Computed values

Q: What does PBEsol give for TaWMoN3 (R3) (+3% biaxial strain in the (0001) plane)?
A: The atomic volume is 10.7 Å³ per atom.

Q: What does PBEsol give for Mg2Al5 (I4/mmm) (at the lattice parameters of In2Al5)?
A: The mean density of states in a window of roughly ±0.2 eV centred on EF is 0.400 states/eV per atom.